DFT results

GaLa₂Te (R-3m, #166) by DFT-LDA (remark: doubtful: it includes the strain energy of another functional's geometry) → energy of formation -0.9 eV per atom
Ga₂Fe (Fddd, #70) by PET-OMat-S (machine-learned potential) → energy of formation -0.1 eV per atom
CuRhF₆ (C2/m, #12), C2/m site ordering, fraction of unlike pairs = 33% by r²SCAN+rVV10 → energy of formation -1.7 eV per atom
ordered Sr₀.₅Ca₁.₅ZnNAs (Pm, #6) by PET-OMat-S (machine-learned potential) → energy of formation -0.9 eV per atom
ZnNi₆Sc (P-6m2, #187) by HSE06 hybrid DFT (remark: doubtful: it includes the strain energy of another functional's geometry) → energy of formation -0.2 eV per atom
NiCo₅Se₈ (F-43m, #216) by DFT (PBEsol) → energy of formation -0.4 eV per atom
C₂H₃AgClN (P2₁/m, #11) by vdW-DF-cx (remark: doubtful: it includes the strain energy of another functional's geometry) → energy of formation 0.0 eV per atom
BiIn₂Sr₂ (Cmmm, #65) by mBEEF (remark: doubtful: it includes the strain energy of another functional's geometry) → energy of formation -0.6 eV per atom